{"compound": "LaLuAl2O6", "space_group": "I-42m, no. 121", "method": "GGA-PBE", "volume per atom [Å³/atom]": 11}